Simulation summary

crystal & space group & case & experimental value & theory & remark & result \\
\hline
Cs2Hg2TeS2 & Amm2 & - & - & r2SCAN+rVV10 & - & atomic volume 42.6 Å3/atom \\
AsGaO$_4$ & #30 & - & AsGaO4 (P3121): formation enthalpy = -240.6 kcal/mol (298 K) & r2SCAN+rVV10 & - & formation energy per atom -1.67 eV atom⁻¹ \\
α-SSn & #62 & - & formation enthalpy = -100 kJ/mol (298 K) & r2SCAN+rVV10 & - & formation energy per atom -0.52 eV atom⁻¹ \\
CuFeO$_2$ & #7 & - & CuFeO2 (delafossite, R-3m): bulk modulus = 156 GPa (powder, 3rd-order Birch-Murnaghan fit, high-pressure XRD) & r2SCAN+U & - & compression modulus 28 GPa \\
S$_5$Te$_2$ & #13 & - & - & r2SCAN+rVV10 & - & formation energy per atom 0.05 eV atom⁻¹ \\
A15 Nb3Si & Pm-3n & - & Nb3Si (Ni3P type): density = 7.3 g/cm³ & r2SCAN & - & theoretical density 7.69 g/cm^3; formation energy ΔE$_{cp}$ relative to the most competing phases 84 meV per atom; cohesive energy E$_c$ 6.40 eV atom⁻¹; total DOS at the Fermi energy 1.30 per eV per atom \\
O$_4$SnTa & #15 & - & - & r2SCAN+rVV10 & - & formation energy per atom -2.58 eV atom⁻¹ \\
GeInNi & #142 & - & - & r2SCAN & - & magnetic moment 0.00 μB/atom \\
Hf2PNS & R-3m & - & - & r2SCAN+rVV10 & - & atomic volume 17.5 Å3/atom \\
ZrNbO4 & P-1 & - & - & r2SCAN+DMFT at 600 K, paramagnetic & - & largest long-lived local moment along one axis in paramagnetic DMFT 0.80 μB; band gap of the paramagnetic state from DMFT 0.0 eV \\
CoPd & #187 & - & - & OFR2 & - & formation energy per atom 0.11 eV atom⁻¹ \\
GeKNbO$_6$Sr & #129 & - & - & r2SCAN & - & theoretical density 5.47 g/cm^3; formation energy ΔE$_{cp}$ relative to the most competing phases 27 meV per atom; cohesive energy E$_c$ 5.62 eV atom⁻¹ \\
BiCuTiO4 & Cmme & - & - & r2SCAN+rVV10 & - & formation energy per atom -1.97 eV atom⁻¹ \\
Hf5Te12 & C2/m & no spin & - & rev-vdW-DF2 & - & atomic volume 30.6 Å3/atom \\
CCrMnTi & #123 & - & - & PBEsol & - & shear modulus 137 GPa; Young's modulus E 335 GPa \\
As$_2$Fe$_2$N$_6$Nb$_2$SSr$_3$Y$_2$ & #139 & - & - & r2SCAN & - & theoretical density 5.43 g/cm^3; cohesive energy E$_c$ 5.46 eV atom⁻¹ \\
CoCrO4H2 & R-3m & - & - & r2SCAN+U & - & spin-spiral stabilization energy relative to the most stable collinear configuration 0.2 meV per magnetic atom \\
Cu$_3$Ga$_2$In$_3$P$_2$S$_6$ & #112 & (110)-oriented surface & - & r2SCAN+rVV10 & - & surface energy γ 0.95 J m⁻² \\
double perovskite CoMnNd$_2$O$_6$ & - & - & - & r2SCAN+U & 4f levels left out & calculated energy gap 1.70 eV \\
AgCo$_7$La$_3$O$_{21}$Sr$_3$ & #146 & - & - & r2SCAN & - & formation energy per atom -2.01 eV atom⁻¹ \\
BrClCo & #24 & - & - & r2SCAN+U & - & atomic volume 28.7 Å3/atom \\
Nb$_2$O$_5$Zr & #148 & - & - & r2SCAN+rVV10 & the magnetic order is undecided & magnetic moment 0.03 μB/atom \\
CuO$_2$Zn & #65 & - & - & r2SCAN+U & - & theoretical density 6.92 g/cm^3 \\
FeGa$_3$ & #136 & - & - & r2SCAN & - & magnetic moment 0.00 μB/atom \\